DFT results

r2SCAN+rVV10 with HSE06 band edges gives HoMg(100)/BaO2(001) (remark: this method failed a lab check: a barrier's change between two metals on one substrate; 4f levels left out) a Schottky barrier height for electrons of -0.50 eV and a Schottky barrier height for holes of 4.36 eV. a dielectric-dependent hybrid + spin-orbit coupling predicts that the AgNbO3/Ba0.5Ca0.5TiO3 interface grown on AgNbO3(001) has a valence band offset ΔEv (positive if lower in Ba0.5Ca0.5TiO3) of 0.545 eV, a calculated band gap of AgNbO3 of 2.263 eV and a calculated band gap of Ba0.5Ca0.5TiO3 of 3.378 eV. r²SCAN gives Zn in place of Ga at the interface of Ag(110) on GaAs(110) (2.2×10¹⁴ per cm²) (remark: the reference site may not be converged; an idealized interface; this method failed its lab check on Si and Ge) an energy to transfer the dopant from the GaAs interior to the interface of -0.66 eV. dielectric-dependent PBE0 gives amorphous Ga0.6Ti0.4O1.03N0.44 on a GaN substrate (remark: a learned potential made the glass) a calculated insulator bandgap Eg of 3.923 eV. r2SCAN+rVV10 gives NiSi2(110)/Ta3N5(001) (remark: this method failed a lab check: work of separation) a work of separation of 1.63 J m⁻². r2SCAN+rVV10 with HSE06 band edges gives Fd-3m C(110) on P63/mmc CaIn2P2(0001) a valence band offset ΔEv (positive if lower in CaIn2P2) of -1.69 eV and a conduction band offset ΔEc (positive if lower in CaIn2P2) of 2.48 eV. r²SCAN gives NiSi0.5Ge0.5(10-1)//Si0.5Ge0.5(111) interface, Te on Ge/Si site (1.88×10¹⁴/cm²) (remark: an idealized interface; this method failed its lab check) an electron injection barrier at the contact of 0.28 eV and a valence-band Schottky barrier of 0.32 eV. r2SCAN+rVV10 predicts that LaZn5(10-10)/CaAgAs(10-10) (remark: this method failed a lab check: work of separation) has a work of separation of 2.17 J m⁻². r²SCAN gives amorphous Hf0.9Al0.1O1.19N0.51 on 4H-SiC (remark: a learned potential made the glass) a density of the dielectric of 9.011 g cm⁻³ and an optical dielectric constant of the insulator of 4.977. r2SCAN+rVV10 gives F-43m GaP(110) on R3m MoS2(0001) a work of separation of 0.26 J m⁻², a shortest distance across the interface of 3.37 Å and an interface dipole of -0.08 eV. r2SCAN+rVV10 predicts that tetragonal ZrO2(101)/tetragonal HfO2(101) has a work of separation of 2.97 J m⁻², a shortest distance across the interface of 2.07 Å and an interface dipole of -0.06 eV. r2SCAN+rVV10 predicts that Ag(111)/K2S(111) has a shortest distance across the interface of 3.18 Å and an interface dipole of 1.65 eV. r2SCAN+rVV10 with HSE06 band edges gives Co(0001) on HfSiO4(100) (zircon structure) a Schottky barrier height for electrons of 2.69 eV. r2SCAN+rVV10 with HSE06 band edges gives P63/mmc GaS(0001) on I4/mmm KAgO(110) a valence band offset ΔEv (positive if lower in KAgO) of -1.07 eV and a conduction band offset ΔEc (positive if lower in KAgO) of -1.76 eV. r2SCAN+rVV10 with HSE06 band edges gives monolayer α-In2Se3 (tetrahedral In down) on Ru(0001) (remark: the sheet didn't stay whole; this method failed a lab check: a barrier's change between two contacts, against spectra) a Schottky barrier height for electrons of -0.025 eV and a Schottky barrier height for holes of 1.563 eV. r2SCAN+rVV10 predicts that Fm-3m MgS(100) on Fd-3m Ge(100) has a work of separation of 0.48 J m⁻², a shortest distance across the interface of 2.50 Å and an interface dipole of -1.48 eV. r2SCAN with HSE06 band edges predicts that crystalline Hf3TiN4 on amorphous ZrO2 with 2 O/nm² between them (remark: a learned potential made the glass; doubtful) has a Schottky barrier height for holes of 4.103 eV. r2SCAN+rVV10 gives BaNbO3(100)/Cu2ZnSiTe4(001) a shortest distance across the interface of 1.93 Å and an interface dipole of -1.23 eV. r2SCAN+rVV10 predicts that trigonal La2O3(01-11)/HfO2(010) (Pbca) has a work of separation of 2.25 J m⁻², a shortest distance across the interface of 1.97 Å and an interface dipole of -1.47 eV. r²SCAN predicts that Al3Sb on amorphous Al2O3 (remark: a learned potential made the glass) has a work function of the metal surface exposed by separating the interface of 4.290 eV and an unrelaxed Wad of 1.536 J m⁻². r2SCAN+rVV10 with HSE06 band edges gives Al2TiO5(010) on a SrMoO4(101) substrate a valence band offset ΔEv (positive if lower in SrMoO4) of -0.30 eV and a conduction band offset ΔEc (positive if lower in SrMoO4) of -0.76 eV. r²SCAN gives amorphous In0.7Sc0.3O1.29N0.14 on Si (remark: a learned potential made the glass; this method failed its lab check) a density of the dielectric of 5.699 g cm⁻³. r2SCAN+rVV10 gives cubic LaAlO3(110)/Ga2AsP(100) [zincblende (110)] a work of separation of 1.64 J m⁻², a shortest distance across the interface of 1.95 Å and an interface dipole of -1.96 eV. r2SCAN+rVV10 predicts that P6222 NbGe2(0001) on P42/ncm AuBr(001) (remark: this method failed a lab check: work of separation) has a work of separation of 0.47 J m⁻². r2SCAN with HSE06 band edges predicts that TiZr on amorphous ZrO2 (remark: a learned potential made the glass; doubtful) has a Schottky barrier height for holes of 4.195 eV. r2SCAN+rVV10 gives Lu(0001)/tetragonal ZrO2(101) a shortest distance across the interface of 2.07 Å and an interface dipole of -0.21 eV. r2SCAN+rVV10 with HSE06 band edges predicts that a SnS2/CdPSe3 van der Waals heterostructure (remark: this method failed a lab check: barrier for holes) has a valence band offset ΔEv (positive if lower in SnS2) of 1.140 eV. r2SCAN+rVV10 gives Ti2O3(0001)/Li3P(10-10) a shortest distance across the interface of 1.90 Å and an interface dipole of 1.81 eV. r²SCAN predicts that Mo3Au on an amorphous Al2O3 substrate (remark: a learned potential made the glass; this method failed a lab check: effective work function on HfO₂) has an effective work function of 4.247 eV. HSE06 gives In_Si at the TiSi(001)/Si(111) interface (1.95×10¹⁴/cm²) (remark: a nearly equal site gives another shift; an idealized interface; the same calculation in r2SCAN failed its lab check) a ΔφBn, doped minus clean interface of 0.37 eV. r2SCAN with HSE06 band edges predicts that TaSi2 on diamond(111) (remark: this method failed its lab check) has a Schottky barrier height for electrons of 4.07 eV and a Schottky barrier height for holes of 1.23 eV. r2SCAN+rVV10 with HSE06 band edges gives P63/mcm Ta5N6(10-10) on I-42m Cu2ZnGeS4(001) (remark: this method failed a lab check: a barrier's change between two metals on one substrate) a Schottky barrier height for electrons of 0.75 eV and a Schottky barrier height for holes of 0.91 eV.